{"compound": "MoTi₅", "space_group": "#38", "method": "r2SCAN", "atomic volume [Å3/atom]": 16.8}